Compound & Symmetry & Theory & Remark & Result \\
\hline
potassium calcium lead oxide K$_2$CaPbO$_4$ & P2/m & r2SCAN & - & hole effective mass (harmonic mean over directions) 1.728 m₀ \\
CuGaC$_4$P$_3$N & R3m & r2SCAN+D3(BJ)-ATM & doubtful & hole effective mass (harmonic mean over directions) 2.028 m₀ \\
Au$_2$SiS$_3$ & Cc & PBEsol & - & hole effective mass (harmonic mean over directions) 0.571 m₀; modulus of rigidity (Hill average) 13.44 GPa; Hill-averaged Young's modulus 32.91 GPa; isotropic Poisson ratio (VRH) 0.225; polycrystalline longitudinal sound velocity 2.344 km s⁻¹ \\
YSc2In3N6 & P-3m1 & WC & - & hole effective mass (harmonic mean over directions) 0.435 m₀ \\
Zn3As2O8 & P-1 & r2SCAN & - & hole effective mass (harmonic mean over directions) 1.694 m₀ \\
francium rubidium iodide FrRb$_3$I$_4$ & Cmmm & PBEsol & - & hole effective mass (harmonic mean over directions) 1.056 m₀; modulus of rigidity (Hill average) 4.92 GPa; Hill-averaged Young's modulus 12.81 GPa; isotropic Poisson ratio (VRH) 0.300; polycrystalline longitudinal sound velocity 2.076 km s⁻¹ \\
scandium nickel arsenide ScNiAs & F-43m & LDA & - & hole effective mass (harmonic mean over directions) 0.322 m₀; modulus of rigidity (Hill average) 80.54 GPa; Hill-averaged Young's modulus 202.9 GPa; C$_{11}$ 241.6 GPa; C$_{12}$ 89.98 GPa \\
NaTlSe$_2$S & Cm & SG4 & doubtful & hole effective mass (harmonic mean over directions) 0.445 m₀ \\
copper indium tin sulfide CuInSnS$_4$ & I-4 & r2SCAN & doubtful: two programs disagree under PBEsol & hole effective mass (harmonic mean over directions) 0.508 m₀ \\
CaSbNO2 & Ima2 & mBEEF & - & hole effective mass (harmonic mean over directions) 1.542 m₀ \\
MgBe5S2Te4 & P3m1 & r2SCAN & - & hole effective mass (harmonic mean over directions) 0.449 m₀ \\
BaTiP$_2$O$_8$ & P-3m1 & LDA+U & doubtful & hole effective mass (harmonic mean over directions) 2.700 m₀ \\
SrOBr & C2/m & LDA & doubtful & hole effective mass (harmonic mean over directions) 1.871 m₀ \\
defect chalcopyrite ZnAl$_2$Te$_4$ & - & LDA & - & hole effective mass (harmonic mean over directions) 0.273 m₀ \\
MgCu2SnTe4 & I-4 & r2SCAN & doubtful: the gap is so narrow that the bands may be inverted & hole effective mass (harmonic mean over directions) 0.138 m₀ \\
intermetallic NbRuBi & F-43m & AK13 & - & hole effective mass (harmonic mean over directions) 0.692 m₀ \\
gold titanium fluoride Au$_2$TiF$_6$ & P-31m & r2SCAN & doubtful & hole effective mass (harmonic mean over directions) 2.813 m₀ \\
NaMgZnBO$_3$Br$_2$ & R3 & mBEEF & - & hole effective mass (harmonic mean over directions) 2.859 m₀ \\
SnGeSi4 & I-4m2 & GAM & - & hole effective mass (harmonic mean over directions) 0.169 m₀; modulus of rigidity (Hill average) 56.02 GPa; Hill-averaged Young's modulus 134.6 GPa; C$_{11}$ 157.5 GPa; C$_{12}$ 21.22 GPa \\
lithium potassium bismuth fluoride LiK$_2$BiF$_6$ & R-3 & r2SCAN & doubtful & hole effective mass (harmonic mean over directions) 2.979 m₀ \\
barium calcium gold phosphide BaCaAuP & F-43m & PBEsol+D3 & - & hole effective mass (harmonic mean over directions) 0.264 m₀ \\
I$_3$F & Cmc2$_1$ & SCAN+rVV10 & - & hole effective mass (harmonic mean over directions) 1.620 m₀ \\
yttrium scandium sulfide Y$_3$ScS$_6$ & Cm & HSE06+D3(BJ) & - & hole effective mass (harmonic mean over directions) 0.757 m₀; modulus of rigidity (Hill average) 23.31 GPa; Hill-averaged Young's modulus 59.67 GPa; highest Gamma-point phonon wavenumber of the calculated cell 343.0 1/cm; Sc$_2$S$_3$–Y$_2$S$_3$ mixing energy (P-3m1 endmembers as reference) 13.55 meV atom⁻¹; isotropic Poisson ratio (VRH) 0.280 \\
SrCaCdAsP & Cmc21 & LAK & - & hole effective mass (harmonic mean over directions) 0.365 m₀ \\
beryllium magnesium selenide BeMg$_3$Se$_4$ & R3m & SOGGA & - & hole effective mass (harmonic mean over directions) 0.465 m₀ \\
Ca4TeSF4 & C2/m & r2SCAN+D3(BJ)-ATM & doubtful & hole effective mass (harmonic mean over directions) 0.661 m₀ \\
Sr$_2$TaNO$_3$ & Cmcm & r2SCAN+rVV10 & doubtful & hole effective mass (harmonic mean over directions) 0.491 m₀ \\
ZnCd$_5$S$_4$Se$_2$ & Cm & r2SCAN+D4 & - & hole effective mass (harmonic mean over directions) 0.386 m₀ \\
indium gallium aluminum nitride InGaAlN$_3$ & P3m1 & BLYP & doubtful & hole effective mass (harmonic mean over directions) 0.428 m₀ \\
InGaAlBAsN$_3$ & P1 & r2SCAN & doubtful & hole effective mass (harmonic mean over directions) 0.656 m₀ \\
Rb$_3$ClBr$_2$ & P-3m1 & r2SCAN & - & hole effective mass (harmonic mean over directions) 1.985 m₀ \\
lead calcium molybdenum oxide Pb$_2$CaMoO$_6$ & C2/m & PBEsol & - & hole effective mass (harmonic mean over directions) 0.713 m₀; modulus of rigidity (Hill average) 37.23 GPa; Hill-averaged Young's modulus 100.1 GPa; isotropic Poisson ratio (VRH) 0.344; polycrystalline longitudinal sound velocity 4.511 km s⁻¹ \\